| compound | symmetry | system | theory | density of states within about 0.4 eV of the Fermi level [states/eV per atom] |
|---|---|---|---|---|
| intermetallic La2Pd3IrSn4 | C222, orthorhombic | In-for-Pd substitution (4-fold site), 1 out of 9 | HSE06 | 0.437 |
| Y8Ge5Sn | I-4 | neutral Sn-on-Ge antisite (site 1 of 2), 28-atom cell | HSE06 | 0.334 |